DFT results

ωB97M-V//ωB97X-D3(BJ) predicts that the gas-phase dissociative ionization e⁻ + EtCpH → EtCp⁺ + H + 2 e⁻ (parent molecule: 1-ethylcyclopentadiene) (remark: a ground state's spin is unsure) has a thermochemical reaction threshold ΔE(0 K) of 11.32 eV.
r²SCAN+rVV10//rev-vdW-DF2 gives the reaction Rh(CH2CHCH2)(CO)2(g) + 2 H2O(g) → Rh(s) + 2 CO2(g) + 3/2 C2H2(g) + 3 H2(g) (remark: this method missed its lab check, putting depositions too far uphill) an E_elec(products) − E_elec(reactants) of 3.40 eV, a Gibbs free energy of reaction at 200 °C and 1 bar partial pressure of each gas of 0.85 eV, a Gibbs free energy of reaction at 300 °C and 1 bar partial pressure of each gas of 0.45 eV and a Gibbs free energy of reaction at 400 °C and 1 bar partial pressure of each gas of 0.04 eV.
HSE gives F on O's site in amorphous In-Ga-Zn oxide (In:Ga:Zn = 2:1:3) (at an O site originally bonded to In at 2.10 Å, In at 2.10 Å, Zn at 2.17 Å, In at 2.26 Å) (remark: a learned potential made the glass; not checked against measurements; one site in one model) an O vacancy filling energy relative to ½F2 (q = 0 empty, q = +1 filled, EF at the CBM, negative if exothermic) of -5.02 eV and an O vacancy filling energy relative to ½F2 (q = +2 empty, q = +1 filled, EF at the CBM, negative if exothermic) of -4.15 eV.
ωB97M-V//PBE0-D3(BJ) predicts that the gas-phase reaction HfI4 + H2O → HfI3(OH) + HI (remark: not checked against measurements) has a ΔH(298 K) of reaction of -11.2 kJ mol⁻¹, a Gibbs free energy of reaction at 298 K and 1 bar of -19 kJ mol⁻¹, a Gibbs free energy of reaction at 500 K and 1 bar of -26 kJ mol⁻¹ and a Gibbs free energy of reaction at 700 K and 1 bar of -33 kJ mol⁻¹.